Computed values

SOGGA predicts that a neutral Fe-on-Ge antisite in Fe5Ge (space group P-3m1) (36-atom cell) has a density of states N(E) averaged over approximately EF ± 0.4 eV of 0.824 states/eV per atom, a near-EF spin polarization of -15.76 %, a net spin magnetisation per cell of 70.77 μB and a max. atomic spin moment ms of 2.473 μB. DFT-r2SCAN gives ErIr2Si2 (space group I4/mmm) (remark: doubtful) a density of states N(E) averaged over approximately EF ± 0.4 eV of 0.626 states/eV per atom. HISS predicts that Ir₃Ca₅O₁₂ (space group P6̄2m) has a density of states N(E) averaged over approximately EF ± 0.4 eV of 0.207 states/eV per atom. AM05 gives a neutral Ni-on-La antisite defect in Ni₄La₂MgGe₃ (space group P4̄m2) (calculated in a cell of 30 atoms) a density of states N(E) averaged over approximately EF ± 0.4 eV of 0.708 states/eV per atom. WC gives a Pt substitutional on Cr in Ir₃Cr (space group Pm3̄m) (dopant: Pt, 25%) a density of states N(E) averaged over approximately EF ± 0.4 eV of 0.911 states/eV per atom, a near-EF spin polarization of 11.99 %, a net spin magnetisation per cell of 2.568 μB and a max. atomic spin moment ms of 1.329 μB. DFT-PBEsol predicts that a neutral Si vacancy (site 4 of 5) in Ge₄Si₅C₃ (space group P3m1) (calculated in a cell of 48 atoms) has a density of states N(E) averaged over approximately EF ± 0.4 eV of 0.215 states/eV per atom. DFT-HSE06 gives Mo₅Ti₅Ge₃Si₃ (space group Cm) a density of states N(E) averaged over approximately EF ± 0.4 eV of 0.409 states/eV per atom. r2SCAN+D3(BJ) gives ZnTi₈Sb₂ (space group C2/m) a density of states N(E) averaged over approximately EF ± 0.4 eV of 1.039 states/eV per atom.